First-principles data

| Compound | Space group | Theory | Shear elastic modulus [GPa] | Elastic modulus (E) [GPa] |
|---|---|---|---|---|
| pseudowollastonite-type SrGeO3 | C2/c | r2SCAN+rVV10 | 39 | 99 |